Simulation summary

La₂AlVO₆ (space group P2₁/c)
functional: r2SCAN+U and HSE06
optical dielectric constant: 4.52
lattice contribution to the static dielectric constant: 21.1
optical refractive index: 2.13
birefringence: 0.078
reflectance in the transparent region below the gap: 0.130
electronic contribution to the polarizability: 14.9 Å³ per formula unit

tellurium disulfide (space group C2)
functional: HSE06
optical dielectric constant: 7.91
optical refractive index: 2.81
birefringence: 0.869
reflectance in the transparent region below the gap: 0.226
electronic contribution to the polarizability: 13.5 Å³ per formula unit

strontium magnesium pyrophosphate (space group P2₁/c)
functional: HSE06
optical dielectric constant: 2.51
optical refractive index: 1.59
birefringence: 0.009
reflectance in the transparent region below the gap: 0.051
electronic contribution to the polarizability: 11.2 Å³ per formula unit

angelellite (Fe₄O₃(AsO₄)₂)
functional: HSE06
optical dielectric constant: 4.46
optical refractive index: 2.11
birefringence: 0.162
reflectance in the transparent region below the gap: 0.128
electronic contribution to the polarizability: 24.4 Å³ per formula unit
lab value: refractive index = 2.2 (angelellite, at 589 nm)

MgB7 (space group Imma)
functional: r²SCAN
optical dielectric constant: 8.62
optical refractive index: 2.94
birefringence: 0.050
reflectance in the transparent region below the gap: 0.242
electronic contribution to the polarizability: 10.8 Å³ per formula unit
highest polar LO phonon frequency: 1010 cm-1

Sr6MgRu2O12 (space group C2/m)
functional: r2SCAN and HSE06
optical dielectric constant: 4.65
lattice contribution to the static dielectric constant: 14.1
optical refractive index: 2.16
birefringence: 0.112
reflectance in the transparent region below the gap: 0.134
electronic contribution to the polarizability: 37.8 Å³ per formula unit

ScAlCO (space group R3̄m)
functional: r²SCAN
optical dielectric constant: 7.82
lattice contribution to the static dielectric constant: 14.0
optical refractive index: 2.80
birefringence: 0.296
reflectance in the transparent region below the gap: 0.224
electronic contribution to the polarizability: 7.70 Å³ per formula unit

KLaSiS4 (space group P21)
functional: r2SCAN and r2SCAN+rVV10
optical dielectric constant: 4.39
lattice contribution to the static dielectric constant: 6.96
optical refractive index: 2.10
birefringence: 0.250
reflectance in the transparent region below the gap: 0.125
electronic contribution to the polarizability: 22.5 Å³ per formula unit

CuS₂O₅ (space group C2/c)
functional: r2SCAN+rVV10 and HSE06
optical dielectric constant: 3.15
lattice contribution to the static dielectric constant: 2.74
optical refractive index: 1.77
birefringence: 0.187
reflectance in the transparent region below the gap: 0.078
electronic contribution to the polarizability: 10.7 Å³ per formula unit

niobium tetrachloride (space group C2/m)
functional: HSE06
optical dielectric constant: 4.16
optical refractive index: 2.04
birefringence: 0.540
reflectance in the transparent region below the gap: 0.117
electronic contribution to the polarizability: 14.9 Å³ per formula unit

HgBeTe2 (space group P-4m2)
functional: r2SCAN and r2SCAN+rVV10
optical dielectric constant: 9.57
lattice contribution to the static dielectric constant: 5.61
optical refractive index: 3.09
birefringence: 0.061
reflectance in the transparent region below the gap: 0.262
electronic contribution to the polarizability: 19.8 Å³ per formula unit

LTB (space group I4₁cd)
functional: r²SCAN
optical dielectric constant: 2.51
lattice contribution to the static dielectric constant: 3.65
optical refractive index: 1.58
birefringence: 0.053
reflectance in the transparent region below the gap: 0.051
electronic contribution to the polarizability: 9.34 Å³ per formula unit
lab value: refractive index = 1.5968 (at 1100 nm, in the basal plane, 293 K), size of the birefringence = 0.055 (at 1014 nm)

SrRhTeO₆ (space group P3̄1c)
functional: r2SCAN and HSE06
optical dielectric constant: 4.10
lattice contribution to the static dielectric constant: 5.87
optical refractive index: 2.03
birefringence: 0.414
reflectance in the transparent region below the gap: 0.115
electronic contribution to the polarizability: 15.4 Å³ per formula unit

BaTa₂V₂O₁₁ (space group R3̄m)
functional: r²SCAN
remark: has imaginary modes
optical dielectric constant: 4.08
optical refractive index: 2.02
birefringence: 0.115
reflectance in the transparent region below the gap: 0.114
electronic contribution to the polarizability: 30.4 Å³ per formula unit
highest polar LO phonon frequency: 1057 cm-1

NH₄Co(HCO₂)Cl₂ (space group C2/c)
functional: r2SCAN+U+rVV10 and HSE06
optical dielectric constant: 2.72
lattice contribution to the static dielectric constant: 2.93
optical refractive index: 1.65
birefringence: 0.160
reflectance in the transparent region below the gap: 0.060
electronic contribution to the polarizability: 12.1 Å³ per formula unit

Pb₃O₂Br₂ (space group Pnma)
functional: r2SCAN and r2SCAN+rVV10
optical dielectric constant: 5.18
lattice contribution to the static dielectric constant: 12.9
optical refractive index: 2.28
birefringence: 0.037
reflectance in the transparent region below the gap: 0.152
electronic contribution to the polarizability: 24.4 Å³ per formula unit

GdMoO4Cl (space group C2/m)
functional: HSE06
optical dielectric constant: 3.38
optical refractive index: 1.84
birefringence: 0.103
reflectance in the transparent region below the gap: 0.087
electronic contribution to the polarizability: 13.2 Å³ per formula unit

Cs₂NaMnF₆ (space group C2/m)
functional: HSE06
optical dielectric constant: 2.26
optical refractive index: 1.50
birefringence: 0.023
reflectance in the transparent region below the gap: 0.040
electronic contribution to the polarizability: 12.1 Å³ per formula unit

Ba₂Pt₃O₈ (space group C2/m)
functional: HSE06
optical dielectric constant: 4.77
optical refractive index: 2.18
birefringence: 0.405
reflectance in the transparent region below the gap: 0.138
electronic contribution to the polarizability: 26.5 Å³ per formula unit

Y6NiSi2S14 (space group P3)
functional: HSE06
optical dielectric constant: 6.34
optical refractive index: 2.52
birefringence: 0.001
reflectance in the transparent region below the gap: 0.186
electronic contribution to the polarizability: 72.4 Å³ per formula unit

CuAlTeS (space group Cc)
functional: HSE06
optical dielectric constant: 6.83
optical refractive index: 2.61
birefringence: 0.019
reflectance in the transparent region below the gap: 0.199
electronic contribution to the polarizability: 14.2 Å³ per formula unit

AgBiPdF₆ (space group P4₂nm)
functional: r2SCAN and HSE06
remark: has imaginary modes
optical dielectric constant: 2.90
optical refractive index: 1.70
birefringence: 0.052
reflectance in the transparent region below the gap: 0.068
electronic contribution to the polarizability: 13.7 Å³ per formula unit
highest polar LO phonon frequency: 464 cm-1

SrAu₂(SO₄)₄ (space group Fddd)
functional: HSE06
optical dielectric constant: 2.75
optical refractive index: 1.66
birefringence: 0.348
reflectance in the transparent region below the gap: 0.061
electronic contribution to the polarizability: 32.7 Å³ per formula unit

Ba₂YScO₅ (space group Cmc2₁)
functional: r²SCAN
optical dielectric constant: 3.95
lattice contribution to the static dielectric constant: 14.9
optical refractive index: 1.99
birefringence: 0.051
reflectance in the transparent region below the gap: 0.109
electronic contribution to the polarizability: 17.6 Å³ per formula unit

LiCa₂C₃H (space group P4/mbm)
functional: r²SCAN
optical dielectric constant: 6.23
lattice contribution to the static dielectric constant: 28.5
optical refractive index: 2.50
birefringence: 0.232
reflectance in the transparent region below the gap: 0.183
electronic contribution to the polarizability: 13.1 Å³ per formula unit

YCrS3 (space group Pnma)
functional: HSE06
optical dielectric constant: 8.48
optical refractive index: 2.91
birefringence: 0.123
reflectance in the transparent region below the gap: 0.239
electronic contribution to the polarizability: 16.2 Å³ per formula unit

LiCa₃OsO₆ (space group R3̄c)
functional: HSE06
optical dielectric constant: 4.16
optical refractive index: 2.04
birefringence: 0.000
reflectance in the transparent region below the gap: 0.117
electronic contribution to the polarizability: 16.3 Å³ per formula unit

Ca₆GaN₅ (space group P6₃/mcm)
functional: r²SCAN
optical dielectric constant: 5.12
lattice contribution to the static dielectric constant: 9.15
optical refractive index: 2.26
birefringence: 0.118
reflectance in the transparent region below the gap: 0.150
electronic contribution to the polarizability: 28.7 Å³ per formula unit

SrMgGe₂O₆ (space group C2/c)
functional: HSE06
optical dielectric constant: 3.06
optical refractive index: 1.75
birefringence: 0.030
reflectance in the transparent region below the gap: 0.074
electronic contribution to the polarizability: 12.2 Å³ per formula unit

Ba2ZnP2 (space group Ibam)
functional: r2SCAN and r2SCAN+rVV10
optical dielectric constant: 8.44
lattice contribution to the static dielectric constant: 11.8
optical refractive index: 2.91
birefringence: 0.339
reflectance in the transparent region below the gap: 0.238
electronic contribution to the polarizability: 24.0 Å³ per formula unit

Gd₃YO₆ (space group R3̄)
functional: r2SCAN and HSE06
optical dielectric constant: 3.68
lattice contribution to the static dielectric constant: 9.51
optical refractive index: 1.92
birefringence: 0.015
reflectance in the transparent region below the gap: 0.099
electronic contribution to the polarizability: 17.6 Å³ per formula unit

HoHSe (space group P6̄m2)
functional: r²SCAN
optical dielectric constant: 7.87
lattice contribution to the static dielectric constant: 5.66
optical refractive index: 2.80
birefringence: 0.007
reflectance in the transparent region below the gap: 0.225
electronic contribution to the polarizability: 8.09 Å³ per formula unit